Within r²SCAN+rVV10, the BaF2(111)/monolayer WSe2 interface (remark: an idealized interface; this method failed its lab check) is found to have a reciprocal of the relaxed-ion interface capacitance per unit area of 6.3 m²/F and an additional equivalent oxide thickness (EOT) including ionic relaxation of 2.2 Å.